Computed values

Compound  System  Functional  Remark  Result
aqueous oxidation of the Si-Si bond of SiH2(OH)-Si(GeH3)3 (a cluster model of SiGe) by HO2⁻  3 additional explicit water molecules, 1 M etchant, stepwise oxidation  r²SCAN-D4/SMD//B3LYP-D4  this method missed its lab check  activation free energy at 25 °C (largest rise from the reactants or any earlier minimum) 33.2 kJ mol⁻¹; common logarithm of the transition-state theory (TST) rate per bond per second in 1 molar etchant at 25 °C 7.0
otherwise clean Si(001)-(2×1) with all first-layer atoms being Ge  reaction BH* → B* + H* (decomposition of an adsorbed fragment; the group's H moves to a surface Ge atom that is three or more bonds from its site) bridging neighbouring atoms of two dimers in one row (Ge and Ge), 2.36 nm² surface cell  RPBE//r²SCAN+rVV10  not checked against measurements; a state with two lone dangling bonds may have a lower, spin-polarized form; its electronic state is in doubt; the reference surface relaxed to a lower form; the surface rearranged as it relaxed  energy of reaction 1.47 eV